Computed values

| Crystal | Space group | Case | Theory | Result |
|---|---|---|---|---|
| PtCu3 | #221 | +2% axial strain in the [110] direction | HSE06 hybrid DFT | lowest q = 0 optical phonon frequency ν_opt (minus sign if imaginary) 133.1 cm⁻¹ |
| CaAu2AgZn2 | #164 | (0001) in-plane biaxial strain of -1% | BEEF-vdW | calculated band gap 0.00 eV |
| MgY2GeO6 | #148 | - | SevenNet-l3i5 (machine-learned potential) | lowest q = 0 optical phonon frequency ν_opt (minus sign if imaginary) 66.03 cm⁻¹ |
| MgHfCuZn | #216 | - | rev-vdW-DF2 | atomic volume 16.7 Å3/atom |
| Nb4Ni4SiGe3 | #107 | uniaxial strain ∥ [110]: +1.5%, transverse dimensions constant | optB88-vdW | N(E) within ~0.4 eV of EF 0.735 states/eV per atom |
| Sn4AsI5 | #12 | - | PET-OMat-S (machine-learned potential) | B0 12 GPa |
| Co3IrNi | #8 | - | HSE06 hybrid DFT | N(E) within ~0.4 eV of EF 0.362 states/eV per atom; spin polarisation near the Fermi level -38.80 %; maximum atom-resolved spin moment 2.254 μ_B; mixing energy relative to Ir4Ni and Co4Ni in the I4/m structure -54.41 meV atom⁻¹ |
| NiNb | #11 | at the lattice parameters of NiHf | r2SCAN meta-GGA | lowest q = 0 optical phonon frequency ν_opt (minus sign if imaginary) 106.0 cm⁻¹ |